First-principles data

- SrTa3O6 in R3m, W substituting for Ta, 1 in 15: PET-MAD-S 1.6 (machine-learned potential) ΔE_sub 2.16 eV
- Sr₃HfV₂O₉ in No. 164, bismuth substitutional on vanadium, sublattice concentration 1/4: DFT-r2SCAN ΔE_sub 5.92 eV
- K₂NaIrH₆ in No. 225, cadmium substitutional on iridium, sublattice concentration 1/4: DFT (LDA) (remark: doubtful: it includes the strain energy of another functional's geometry) ΔE_sub 4.20 eV
- Sc₃GeTe₂ in No. 15, silicon substitutional on germanium, sublattice concentration 1/6: DFT-PBEsol ΔE_sub 0.31 eV
- potassium monoferrite (KFeO₂) in No. 122, manganese substitutional on iron, sublattice concentration 1/8: DFT-PBEsol ΔE_sub -0.47 eV
- TaCoTe₂ in No. 14, selenium substitutional on tellurium (5-fold site), sublattice concentration 1/16: r2SCAN+D3(BJ) ΔE_sub -0.47 eV
- germanium(IV) selenide (GeSe₂) in No. 122, tin substitutional on germanium, sublattice concentration 1/10: DFT-HSE06 (remark: doubtful: it includes the strain energy of another functional's geometry) ΔE_sub -0.15 eV
- Zr5Te4 in I4/m, In substituting for Zr (12-fold site), 1 in 15: DFT (LDA) (remark: doubtful: it includes the strain energy of another functional's geometry) ΔE_sub 0.70 eV
- ZrRu₃C in No. 221, tantalum substitutional on zirconium, sublattice concentration 1/8: DFT-r2SCAN ΔE_sub 1.00 eV
- MgPb₆S₇ in No. 2, phosphorus substitutional on sulfur (site 4 of 4), sublattice concentration 1/14: DFT-HSE06 (remark: doubtful: it includes the strain energy of another functional's geometry) ΔE_sub 2.29 eV
- MgYZn₄ in No. 191, aluminum substitutional on magnesium, sublattice concentration 1/6: PET-OMat-S (machine-learned potential) ΔE_sub 0.18 eV
- tungstenite (tungsten(IV) sulfide) in No. 194, lead substitutional on tungsten, sublattice concentration 1/8: rVV10 ΔE_sub 6.34 eV
- layered lithium niobite, gold substitutional on lithium, sublattice concentration 1/8: MACE-MPA-0 (machine-learned potential) ΔE_sub 5.75 eV
- VCo₇ in No. 187, platinum substitutional on cobalt (site 2 of 3), sublattice concentration 1/21: PET-OMat-S (machine-learned potential) ΔE_sub -0.33 eV
- Ca2IrRhGe4 in Amm2, Zn substituting for Ge (next to 1 Ge, 2 Ir and 1 Rh), 1 in 16: SevenNet-l3i5 (machine-learned potential) ΔE_sub 0.31 eV
- SrPt₂Si in No. 153, calcium substitutional on strontium, sublattice concentration 1/9: DFT-r2SCAN ΔE_sub -0.03 eV
- L11 PtCu, aluminum substitutional on copper, sublattice concentration 1/16: DFT-HSE06 (remark: doubtful: it includes the strain energy of another functional's geometry) ΔE_sub -1.95 eV
- cuprite (red copper oxide), gallium substitutional on copper, sublattice concentration 1/16: vdW-DF-cx (remark: doubtful: it includes the strain energy of another functional's geometry) ΔE_sub -0.10 eV
- HfZrMoN3 in P-6m2, Nb substituting for Zr (site 1 of 2), 1 in 8: DFT-HSE06 (remark: doubtful: it includes the strain energy of another functional's geometry) ΔE_sub 0.81 eV
- PtPd₃Ga₄ in No. 146, indium substitutional on gallium (next to 6 Ga, 6 Pd and 1 Pt), sublattice concentration 1/16: DFT-r2SCAN ΔE_sub 0.45 eV
- Ag₄TeSe₅ in No. 87, bismuth substitutional on selenium (next to 5 Ag and 1 Te), sublattice concentration 1/15: PET-OMat-S (machine-learned potential) ΔE_sub 0.15 eV
- chalcopyrite CuInS2 in I-42d, Rh substituting for Cu, 1 in 8: DFT-HSE06 (remark: doubtful: the run may have ended in a false, metastable or unconverged electronic or spin state) ΔE_sub 1.65 eV
- CuCo2Te4 in I41/amd, Sb substituting for Te, 1 in 16: MACE-MPA-0 (machine-learned potential) ΔE_sub 0.36 eV
- Ti₂Pt₃Ni₃ in No. 47, manganese substitutional on titanium, sublattice concentration 1/8: DFT-r2SCAN ΔE_sub 0.95 eV
- cadmium(II) oxalate (CdC₂O₄) in No. 14, germanium substitutional on carbon, sublattice concentration 1/8: DFT-r2SCAN ΔE_sub 0.92 eV
- YNi₃Cu₂ in No. 191, manganese substitutional on nickel, sublattice concentration 1/18: DFT-PBEsol ΔE_sub 0.65 eV
- YMnPt₆ in No. 123, palladium substitutional on platinum (next to 8 Pt and 4 Y), sublattice concentration 1/24: DFT-PBEsol ΔE_sub 0.11 eV
- C15 NbCr₂, zirconium substitutional on chromium, sublattice concentration 1/16: DFT-PBEsol ΔE_sub 1.28 eV
- SC16 gallium monoarsenide, vanadium substitutional on gallium, sublattice concentration 1/16: SevenNet-0 (machine-learned potential) ΔE_sub 0.86 eV
- CaCo₅ in No. 191, lanthanum substitutional on calcium, sublattice concentration 1/6: DFT-r2SCAN ΔE_sub -0.61 eV
- SnGe5SeTe5 in P1, Au substituting for Ge (site 4 of 5), 1 in 10: DFT-r2SCAN (remark: doubtful: it includes the strain energy of another functional's geometry) ΔE_sub 0.45 eV
- Ru5Rh2Al7 in P2/m, Cu substituting for Ru (site 2 of 3), 1 in 10: DFT-r2SCAN ΔE_sub 0.21 eV